First-principles data

| formula | space group | case | functional | remark | result | experiment |
|---|---|---|---|---|---|---|
| tantalum cobalt gallium arsenide Ta₂Co₂GaAs | No. 122 | - | DD-r2SCANH with spin-orbit coupling | - | theoretical electronic band gap 1.32 eV | - |
| SrTh(BO₃)₂ | No. 31 | - | HSE06, of the electrons alone, at long wavelengths | - | double refraction 0.119; n 1.798 | - |
| Sc3In2Te6 | C2/m | (001) surface | r2SCAN+rVV10 | - | work function 4.43 eV | - |
| Pr4Ni25 | R-3m | - | DFT (r2SCAN) | - | density ρ 8.82 g/cm³; energy above the lowest-energy combination of other phases 40 meV atom⁻¹; total density of states (TDOS) at EF 0.84 per eV per atom | - |
| lanthanum yttrium cadmium selenide LaYCdSe₄ | No. 74 | - | r2SCAN+rVV10 | - | net magnetic moment μ 0.00 Bohr magnetons per atom | - |
| BaCu2TiS4 | Ama2 | - | r2SCAN+rVV10 | - | density ρ 4.22 g/cm³; cohesive energy (E_coh) 4.83 eV per atom | - |
| CsNdTe2 | P63/mmc | - | hybrid DFT (HSE06) | 4f levels left out | theoretical electronic band gap 1.91 eV | - |
| gold vanadium oxide AuVO₄ | No. 11 | - | r2SCAN+rVV10 | - | shear elastic modulus 16 GPa; E 42 GPa | - |
| CsSbSe2 | P21/c | Sn on Sb's site | the study of a defect (r2SCAN, against HSE06's band edges) | - | formation energy of the dopant with the Fermi level at midgap 0.67 eV | - |
| KBa₃BiZn₂Ge₃O₁₄ | No. 4 | - | DFT (r2SCAN) | - | ΔHf -2.07 eV per atom | - |
| zirconium niobium germanide Zr₄NbGe₃ | No. 140 | (411) surface | DFT (r2SCAN) | - | work function 3.73 eV | - |
| MgSe (magnesium selenide) | No. 205 | - | DFT (r2SCAN) | - | ΔHf -1.36 eV per atom | MgSe (phase not stated): formation enthalpy = -272.9 kJ/mol |
| tau-boride Ni₂₁Sn₂B₆ | - | - | DFT (r2SCAN) | - | shear elastic modulus 86 GPa; E 231 GPa | - |
| gallium tantalum tungsten nitride Ga₂Ta₃W₃N₉ | No. 157 | - | DFT (r2SCAN) | - | shear elastic modulus 78 GPa; E 200 GPa | - |
| sodium yttrium manganese oxide NaY₈Mn₇O₂₄ | No. 2 | - | r2SCAN+U | - | density ρ 5.55 g/cm³; total density of states (TDOS) at EF 0.03 per eV per atom | - |
| Mg₂SbBO₆ | No. 62 | - | DFT (r2SCAN) | - | ΔHf -2.43 eV per atom | - |